* trigonal Mn2Ga2Se5 in P-3m1: LDA (remark: not the ground state) DOS near EF (about ±0.2 eV) 0.393 states/eV per atom, arithmetic mean of the Voigt and Reuss shear moduli 21.24 GPa, isotropic Young's modulus in the Voigt–Reuss–Hill (VRH) scheme 54.82 GPa, elastic modulus C11 94.01 GPa, elastic modulus C12 37.60 GPa, elastic modulus C13 19.85 GPa
* TaWMo4CuIr in Pmm2, +2% biaxial strain in the (010) plane: HISS (remark: doubtful: the average over energy may be far from the value at the Fermi level itself, and can even change the other way) DOS near EF (about ±0.2 eV) 0.598 states/eV per atom